Within DD-PBE0 on HSE06 geometries, a missing nitrogen atom next to a missing boron atom in BN (F-43m) (charge +2, spin 1, about C3v symmetry, nucleus: B with 4 N at 1.56 to 1.57 Å, 2.9 Å from the atom with the most spin, mean of 6 alike) is found to have an isotropic ¹¹B hyperfine coupling constant of -0.95 MHz, an axial part b of the boron-11 hyperfine tensor (where A∥ = a + 2b) of 0.36 MHz, a ¹¹B quadrupolar coupling constant C<sub>Q</sub> of -0.09 MHz and a Voronoi atomic spin population ρ of -0.002 electrons.